{"formula": "TiVSn2S8", "sg": "P-3m1", "xc": "r²SCAN+D3(BJ)", "energy of formation [eV/atom]": -0.92}
{"formula": "Ti3SiB", "sg": "Cmcm", "xc": "LDA", "energy of formation [eV/atom]": -0.64}
{"formula": "Hf2InN", "sg": "R-3m", "xc": "MS1", "remark": "doubtful: it includes the strain energy of another functional's geometry", "energy of formation [eV/atom]": -1.03}
{"formula": "TiPt5P", "sg": "P4/mmm", "xc": "r2SCAN", "energy of formation [eV/atom]": -0.73}
{"formula": "Ag8In3Bi", "sg": "R3m", "xc": "LDA", "remark": "doubtful: it includes the strain energy of another functional's geometry", "energy of formation [eV/atom]": 0.04}
{"formula": "AuCd2SnBi", "sg": "P3m1", "xc": "MACE-MPA-0 (machine-learned potential)", "energy of formation [eV/atom]": -0.01}
{"formula": "SnPd4In", "sg": "Cmmm", "xc": "PET-OMat-S (machine-learned potential)", "energy of formation [eV/atom]": -0.45}
{"formula": "BaPbZr2O6", "sg": "Pmm2", "xc": "r2SCAN", "energy of formation [eV/atom]": -3.20}
{"formula": "NbMoAl6", "sg": "Cmmm", "xc": "r2SCAN", "energy of formation [eV/atom]": -0.40}
{"formula": "Cd3Zn2STe4", "sg": "R3m", "xc": "MS1", "remark": "doubtful: it includes the strain energy of another functional's geometry", "energy of formation [eV/atom]": -0.42}
{"formula": "Au2CdPbS3Te", "sg": "Cm", "xc": "HSE06", "remark": "doubtful: the cell's symmetry or starting geometry may have kept it from a lower structure", "energy of formation [eV/atom]": -0.15}
{"formula": "Ba2SrIrSe6", "sg": "Fm-3m", "xc": "MS2", "remark": "doubtful: it includes the strain energy of another functional's geometry", "energy of formation [eV/atom]": -1.05}
{"formula": "TaRh", "sg": "Pmma", "xc": "r2SCAN", "energy of formation [eV/atom]": -0.47}
{"formula": "C18H16N2O4", "sg": "P-1", "xc": "rVV10", "energy of formation [eV/atom]": -0.28}
{"formula": "Sr2ZrHfO6", "sg": "P2_1/c", "xc": "r2SCAN", "energy of formation [eV/atom]": -3.70}
{"formula": "ScTi2Cr3", "sg": "P4/mmm", "xc": "MS-B86bl", "remark": "not the ground state; doubtful: it includes the strain energy of another functional's geometry", "energy of formation [eV/atom]": 0.20}
{"formula": "Ir4Al5Ge", "sg": "Cmmm", "xc": "vdW-DF-C09", "remark": "doubtful: it includes the strain energy of another functional's geometry", "energy of formation [eV/atom]": -0.55}
{"formula": "FeCo2Pd", "sg": "P3m1", "xc": "LDA", "energy of formation [eV/atom]": 0.12}
{"formula": "InCuO", "sg": "Cmme", "xc": "MACE-MPA-0 (machine-learned potential)", "energy of formation [eV/atom]": -0.54}
{"formula": "TaNb3N4", "sg": "C2/m", "xc": "rev-vdW-DF2", "remark": "doubtful: it includes the strain energy of another functional's geometry", "energy of formation [eV/atom]": -1.32}
{"formula": "GaAlSe2", "sg": "P-6m2", "xc": "r²SCAN+rVV10", "energy of formation [eV/atom]": -0.75}
{"formula": "Au5Sn4Bi", "sg": "P3m1", "xc": "r²SCAN+SOC", "remark": "doubtful: it includes the strain energy of another functional's geometry", "energy of formation [eV/atom]": 0.03}
{"formula": "MgAl2HfO6", "sg": "R3", "xc": "PBEsol", "energy of formation [eV/atom]": -3.18}
{"formula": "C14H14N4S6", "sg": "P-1", "xc": "r2SCAN", "remark": "doubtful: it includes the strain energy of another functional's geometry", "energy of formation [eV/atom]": -0.03}
{"formula": "RuW3Ni2Co2Al8", "sg": "Fmmm", "xc": "r²SCAN+rVV10", "energy of formation [eV/atom]": -0.28}
{"formula": "W2TiSiC4", "sg": "P3m1", "xc": "PBEsol", "energy of formation [eV/atom]": 0.22}
{"formula": "MgPd4Au4", "sg": "I4/mmm", "xc": "PET-OMat-S (machine-learned potential)", "energy of formation [eV/atom]": -0.31}
{"formula": "BaAlCuS3", "sg": "Cmcm", "xc": "MS2", "remark": "doubtful: it includes the strain energy of another functional's geometry", "energy of formation [eV/atom]": -1.24}
{"formula": "V2Pt2Se5Te3", "sg": "P3m1", "xc": "r²SCAN+D3(BJ)", "remark": "doubtful: it includes the strain energy of another functional's geometry", "energy of formation [eV/atom]": -0.54}
{"formula": "Ti2PtAl3", "sg": "Cmmm", "xc": "r2SCAN", "energy of formation [eV/atom]": -0.73}
{"formula": "Li2YbLuF8", "sg": "I-4", "xc": "SevenNet-0 (machine-learned potential)", "energy of formation [eV/atom]": -3.40}
{"formula": "Fe2NiZnC", "sg": "P4/mmm", "xc": "WC", "remark": "doubtful: it includes the strain energy of another functional's geometry", "energy of formation [eV/atom]": -0.07}